r2SCAN+rVV10 run on CeKTe₄ (P4/nbm) finished: effective density of states in the valence band at room temperature = 8.2e+19 cm⁻³, spacing between the uppermost valence band and the next one of like spin = 0.01 eV, energy distance to the opposite-spin VBM = 0.01 eV
r²SCAN run on AuCd₃Mg₂Sc₂ (P4̄m2) finished: average Bader charge of Sc = 1.47 e, average Bader charge of Mg = 1.54 e, average Bader charge of Au = -2.16 e, average Bader charge of Cd = -1.29 e
r²SCAN run on Mn4Co3Ni (I4/mmm) finished: ε′(633 nm) = 9.0, imaginary part of the relative permittivity at 633 nm = 17
r2SCAN+rVV10 run on KNaNpBr6 (P-31c) finished: n-type DOS effective mass = 10 m0, effective density of states at the conduction band edge at room temperature = 8.5e+20 cm⁻³, ΔE to next CB (same spin) = 0.00 eV, absolute energy difference between the majority- and minority-spin conduction band edges = 0.61 eV, hole mass = 11 m0, hole density-of-states effective mass = 8.3 m0